Ge(100)-(2×1) with two H atoms per dimer, one at each end, surface Ge atom (bonded to 3 Ge, and to Si of the adsorbate; 0.1 Å above the adsorbate-free surface's top heavy atom) beside the adsorbed product of the step Ge-H* + SiH2(NEt2)2 → Ge-SiH2(NEt2)* + HNEt2, coverage 0.78 per nm²; r²SCAN ΔSCF on r²SCAN+rVV10 geometries (remark: its lab check passed, but had no case like this; a 3p hole stands in for the 3d one; the product may have lower forms); core-level Ge 3d5/2 binding energy (from the vacuum level of the adsorbate-free surface, calibrated to one measured line) 33.51 eV; core-level Ge 3d5/2 binding-energy shift (relative to the substrate's own line) -0.14 eV; initial-state part of the Ge 3d5/2 shift (relative to the substrate's own line) -0.22 eV; final-state (screening) part of the Ge 3d5/2 shift (relative to the substrate's own line) 0.08 eV